First-principles data

BaZrSe3 [Pnma], element: Se; DFT-r2SCAN; mean screening shift of the Se 3d5/2 core level 0.54 eV